Simulation summary

At the HSE06 level, Cu1 Os1 Sc2 [P4/mmm, no. 123] shows an E$_{f}$ of -0.47 eV atom⁻¹.
According to PBEsol, As1 Bi2 Ga2 In2 Sb1 [C2, no. 5] has an E$_{f}$ of -0.03 eV atom⁻¹.
According to LDA, C4 N1 Ti4 W1 [R$\bar{3}$m, no. 166] (remark: doubtful: it includes the strain energy of another functional's geometry) has an E$_{f}$ of -1.12 eV atom⁻¹.
At the r2SCAN level, Dy1 Li2 Pb1 [Fm$\bar{3}$m, no. 225] shows an E$_{f}$ of -0.45 eV atom⁻¹.